Simulation summary

1. TiLaSi₂ (#31), (100)-oriented surface, 5.6-Å-thick slab: PET-MAD-S 1.6 (machine-learned potential) specific surface energy 1.14 J/m2
2. molybdenum diphosphide (#36), (010)-oriented surface, 5.6-Å-thick slab: vdW-DF2 (remark: doubtful: it includes the strain energy of another functional's geometry) specific surface energy 0.95 J/m2
3. C49 titanium disilicide (#63), (100)-oriented surface, 7.0-Å-thick slab: optB88-vdW (remark: doubtful: it includes the strain energy of another functional's geometry) specific surface energy 2.06 J/m2
4. delta-tungsten mononitride (#187), (112̄0)-oriented surface, 8.6-Å-thick slab: MACE-MPA-0 (machine-learned potential) specific surface energy 2.22 J/m2